Computed values

According to r2SCAN+rVV10, an inhibitor layer of FC6H4NH2 (bound by FC6H4NH2 + OH* → C6H5NF* + H2O) on amorphous SiO2 with 4.1 OH per nm² (1.45 nm² cell) (remark: this method missed its lab check on layers' densities and losses; one patch of a glass that a learned potential made; the full layer is unfavourable at 200 °C and 100 Pa; the slab has a lower form; this layer may not form) has a reaction energy per added molecule (from 2.8 to 3.4 per nm²) of 0.33 eV and a reaction energy per added molecule (from 3.4 to 4.1 per nm²) of 0.93 eV.